Computed values

[r2SCAN+rVV10] O8 W2 Zr1 (space group C2/m, monoclinic): E_above_hull = 63 meV/atom, cohesive energy = 6.81 eV/atom, crystallographic density Dx = 6.20 g/cc, E_form (SOC) = -2.661 eV/atom; vs experiment: O8 W2 Zr1 (P213): density = 5.072 g/cm³